DFT results

Task: estimate the r²SCAN with HSE06 band edges result for Mgᵢ in cubic BN (remark: a lower state may be missing).
Answer: zero-phonon line energy E_ZPL for capture of a hole by the defect with charge +1 3.63 eV, lattice relaxation energy for hole capture by the +1 charge state 1.33 eV, avg. phonon energy (h⁺ capture at q = +1) 85 meV, lower bound on the electron–phonon coupling strength (Huang–Rhys S) for hole capture at defect charge +1 15.6, classical activation energy for non-radiative capture of a hole by the defect with charge +1 1.00 eV and luminescence band width at room temperature for capture of a hole by the defect with charge +1 0.82 eV

Task: estimate the r²SCAN with HSE06 band edges result for B_O in Cu₂O (Pn-3m).
Answer: E_ZPL (electron capture, initial charge +1) 1.03 eV, E_rel (e⁻ capture at q = +1) 0.30 eV, mean phonon energy of the q → q − 1 electron-capture transition with q = +1 17 meV, lower limit of the Huang-Rhys parameter for electron capture at q = +1 17.6, classical barrier for nonradiative electron capture in the +1 charge state 0.46 eV and PL band width W(300 K) for electron capture by the +1 state 0.30 eV